{"compound": "Y₄Bi₂NbSbO₁₄", "space_group": "C2/m, No. 12", "method": "DFT-LDA", "remark": "doubtful: it includes the strain energy of another functional's geometry", "E_form [eV atom⁻¹]": -2.90}
{"compound": "AuAl", "space_group": "P2₁/m, No. 11", "method": "DFT (PBE)", "E_form [eV atom⁻¹]": -0.41, "experimental value": "AuAl (phase not stated): formation enthalpy -77.4 kJ/mol (assumed ordered)"}
{"compound": "PdSe₂", "space_group": "P6₃/mmc, No. 194", "method": "PET-OMat-S (machine-learned potential)", "remark": "doubtful: it includes the strain energy of another functional's geometry", "E_form [eV atom⁻¹]": -0.02}
{"compound": "anticotunnite Cs₂Se", "system": "initial structure: Pnma", "method": "SevenNet-0 (machine-learned potential)", "E_form [eV atom⁻¹]": -1.07}
{"compound": "Zr₄NbN₅", "space_group": "R3̄m, No. 166", "method": "SevenNet-l3i5 (machine-learned potential)", "E_form [eV atom⁻¹]": -1.56}
{"compound": "Ru2Co3Ni3", "space_group": "P4mm", "method": "r2SCAN meta-GGA", "remark": "doubtful: it includes the strain energy of another functional's geometry", "E_form [eV atom⁻¹]": 0.13}
{"compound": "ordered CuIn₀.₅Al₀.₅O₂", "space_group": "P3̄m1, No. 164", "method": "DFT (PBEsol)", "E_form [eV atom⁻¹]": -1.54}
{"compound": "LuSbO3", "space_group": "R-3", "method": "MACE-MPA-0 (machine-learned potential)", "E_form [eV atom⁻¹]": -2.61}